{"compound": "surface reaction NbF₅_ad → NbF₄_ad + F_ad on Si-terminated NbSi₂(10-12) in the presence of 5.2 coadsorbed I per nm²", "system": "simulation cell of 1.53 nm² in the surface plane", "method": "rev-vdW-DF2", "remark": "the saddle is mainly another motion than the bond's breaking", "Nb-F distance in the transition state (breaking bond) [Å]": 3.86, "magnitude of the transition state's imaginary frequency (rigid slab) [cm-1]": 38, "net Bader charge on the adsorbate in the transition state [e]": -0.62, "zero-point correction to the forward barrier [eV]": -0.01}